First-principles data

Formula, Symmetry, Case, Theory, Remark, Ionization energy [eV], lab value
tetragonal CdZn2Sn3N6(110) surface, I-42d, -, r²SCAN+rVV10, -, 5.5, -
tetragonal Li2Zn2GaAlAs4(102) surface, I-42m, -, r2SCAN, -, 4.6, -
monoclinic Na6MgScAl3SnO12(10-2) surface, C2, -, r2SCAN, -, 5.1, -
SrMnSiO5, C2/c, (100) surface, r2SCAN, -, 6.4, -
hexagonal barium stannate(10-10) surface, P6_3/mmc, -, r2SCAN, -, 5.2, BaSnO3 (Pm-3m): ionisation energy 7.01 eV
monoclinic GeSi4C5(20-1) surface, P2_1, -, r2SCAN, -, 5.6, -
CaUO4, R-3m, (01-12) surface, r²SCAN+rVV10, -, 6.8, -
cubic rubidium tantalate(100) surface, Pm-3m, -, r2SCAN, -, 4.2, -
AlSbO4, P2/c, (11-1) surface, r2SCAN, -, 7.4, -
CH, P-3m1, (0001) surface, r²SCAN+rVV10, -, 4.8, -
Li2Mo3Te4, P-1, (100) surface, r²SCAN+rVV10, -, 4.0, -
Be2GeSiBN5, C2, (301) surface, r2SCAN, -, 5.5, -
Y2Si2O7, Fd-3m, (110) surface, r2SCAN, -, 5.5, -
triclinic Y3CuO6(1-10) surface, P-1, -, r2SCAN, -, 6.1, -
orthorhombic Zn4Sb2Te3(120) surface, P222_1, -, r²SCAN+rVV10, -, 5.1, -
monoclinic Ba2Cu2HfS5(31-1) surface, C2/m, -, r2SCAN, -, 3.8, -
orthorhombic Na5NdO4(011) surface, Immm, -, r2SCAN, 4f levels left out, 2.5, -
orthorhombic lithium borocarbide(100) surface, Cmce, -, r2SCAN, -, 2.1, -
monoclinic Ca3Si2Se6(010) surface, C2/m, -, r2SCAN, -, 5.0, -
orthorhombic H2SiCO(001) surface, Pnma, -, r²SCAN+rVV10, -, 5.4, -
orthorhombic Ca3Sn2O7(100) surface, Cmc2_1, -, r2SCAN, -, 4.9, -
trigonal Cd3Ga3SbSi2O14(10-10) surface, P321, -, PBEsol, -, 7.1, -
triclinic Cs2Ni5Al2V2O14(001) surface, P-1, -, r²SCAN+U+rVV10, -, 3.3, -
monoclinic KPdVO4(001) surface, C2/m, -, r²SCAN+rVV10, -, 4.0, -
Au2SiS3, P-1, (101) surface, r2SCAN, -, 6.2, -
Th5N6H2, R-3m, (0001) surface, r2SCAN, -, 4.3, -
rhombohedral B3C26N3(11-20) surface, R3m, -, r²SCAN+D4, -, 5.6, -
orthorhombic CuZnTaTe4(001) surface, I222, -, r²SCAN+rVV10, -, 5.3, -
tetragonal Zn2H2O(001) surface, I-4m2, -, r2SCAN, -, 6.4, -
tetragonal magnesium indium sulfide(103) surface, I-42m, -, r2SCAN, -, 6.8, -
Cd2AuAlS4, I-42m, (101) surface, r2SCAN, -, 6.0, -
cubic Cu3PaTe4(100) surface, P-43m, -, r²SCAN+rVV10, -, 4.8, -